| compound | symmetry | theory | electron mass (at 13° from b) [m_e] | electron mass (at 16° from a) [m_e] | electron mass (at 12° from the normal to the ab plane) [m_e] |
|---|---|---|---|---|---|
| C15H10Cl2O | P-1 | r2SCAN+rVV10 | 2.0 | 13 | 33 |